DFT results

C12H14ClN5O2S in P-1; r2SCAN+rVV10; hole mass mh at 16 degrees from [111] 5.1 m0; hole mass mh at 13 degrees from [1−10] 13 m0; hole mass mh at 25 degrees from [11−1] 21 m0
Br2 O2 Rb2 in P-3m1; r2SCAN+rVV10; mh* (ab plane) 7.4 m0; hole effective mass along the c axis 1.4 m0
Br1 Cl2 Rb1 Sn1 in P21/m; r2SCAN+rVV10; a-axis hole mass mh,a 0.35 m0; mh* along b 7.9 m0
ordered Cs0.5Rb1.5AgSb in Pm; r2SCAN+rVV10; hole mass mh at 8 degrees from [101] 2.7 m0; mh* along b 3.5 m0; hole mass mh at 3 degrees from [10−1] 6.0 m0
Am1 Ba1 Cr1 O6 Sr1 in C2/c; r2SCAN+U; m* of holes at 20° from the normal to (001) 1.9 m0; hole eff. mass (20° from a) 2.0 m0
ordered Rb1.5Na0.5AgBi in Pm; r2SCAN+rVV10; m* of holes at 3° from the normal to (001) 1.6 m0; mh* along b 2.6 m0; hole eff. mass (3° from a) 5.2 m0
Cm2SiCl2 in P-3m1; r2SCAN+rVV10; mh* (ab plane) 0.84 m0; hole effective mass along the c axis 22 m0
aluminum nitride in P42/mnm; r2SCAN; mh* (ab plane) 1.2 m0; hole effective mass along the c axis 3.0 m0
cesium bismuth bromide perovskite; r2SCAN+rVV10; mh* (ab plane) 2.4 m0; hole effective mass along the c axis 0.64 m0
Br8 Mg3 Sn1 in R-3m; r2SCAN+rVV10; mh* (ab plane) 0.96 m0; hole effective mass along the c axis 4.5 m0
Ca3MgS4 in P4/mmm; r2SCAN; mh* (ab plane) 0.89 m0; hole effective mass along the c axis 1.2 m0
Br2 F1 In1 V1 in P4/mmm; r2SCAN+U; mh* (ab plane) 7.6 m0; hole effective mass along the c axis 6.9 m0
Cl8 K3 Pb2 in P-1; r2SCAN+rVV10; hole mass mh at 5 degrees from [1−11] 7.2 m0; hole mass mh at 4 degrees from [1−1−1] 7.3 m0
rubidium germanium bromide in R3m; r2SCAN+rVV10; mh* (ab plane) 0.12 m0; hole effective mass along the c axis 0.099 m0
ordered Cs0.5Rb0.5ZnAs in P-3m1; r2SCAN+rVV10; mh* (ab plane) 0.28 m0; hole effective mass along the c axis 7.8 m0
ordered Rb0.5Na0.5F in P4/nmm; r2SCAN; mh* (ab plane) 2.9 m0